## BaSrAl2Ge2 (#164)
r2SCAN meta-GGA results
phonon energy below which half of the resistivity at 77 K lies: 6.0 meV